Simulation summary

WMoS4, sheet, +1.5% uniaxial strain in its plane, at right angles to a shortest lattice vector by revPBE+SOC => electron affinity 4.18 eV
Ti2Ru3RhAl2 (space group P4/mmm), -2% biaxial strain in the (001) plane by r2SCAN meta-GGA => volume 13.6 Å³ per atom